With RPBE, we obtain for Nb5W3C8 in I4/mmm a V/N of 11.2 Å^3/atom.

With r2SCAN, we obtain for SiC2O6 in C222 (remark: doubtful: it includes the strain energy of another functional's geometry) an enthalpy of formation of -1.47 eV atom⁻¹.